Computed values

* Co2HfSi2 (space group I4/mmm), +1% uniaxial strain along [110]: DFT (PBEsol) density of states within about 0.2 eV of the Fermi level 0.531 states/eV per atom, energy relative to the unstrained cell 1.329 meV/atom, uniaxial stress, positive in tension 2.965 GPa
* Cu2GeAs2 (space group I-42d): MS2 energy of formation 0.15 eV/atom
* C16H11BrO (space group P21/c), at 3 GPa: r²SCAN-L (remark: doubtful) mean electron mass 5.68 m_e
* phosphorus pentachloride (space group P21/c): r²SCAN+D3(BJ) calculated band gap 2.80 eV